Simulation summary

Crystal & Space group & System & Functional & Calculated smallest direct gap [eV] \\
\hline
monoclinic S$_{3}$SeW$_{2}$ & Pc & freestanding sheet, 2 layers thick & HSE03 & 1.794 \\
orthorhombic AsIn$_{2}$P & Pmc2$_{1}$ & (0 1 0) surface plane, t$_{film}$ = 7.3 Å & DFT-HSE06 & 1.581 \\
orthorhombic AgSSb & Pnma & (1 0 0) surface plane, t$_{film}$ = 18.5 Å & DFT-HSE06 & 1.244 \\
trigonal BiCaI$_{6}$K & P312 & (11$\bar{2}$0) surface plane, t$_{film}$ = 3.9 Å & DFT-PBEsol & 2.048 \\
monoclinic InN$_{3}$Sc$_{2}$ & C2/c & (0 1 0) surface plane, t$_{film}$ = 14.4 Å & HISS & 1.862 \\
monoclinic SSe$_{5}$Sn$_{2}$Zr & Cm & freestanding sheet, 1L & HSE06+D3 & 1.599 \\
orthorhombic cesium permanganate & Pnma & - & DFT-r2SCAN & 2.489 \\
rhombohedral LiSe$_{2}$V & R3m & - & DFT-HSE06 & 0.877 \\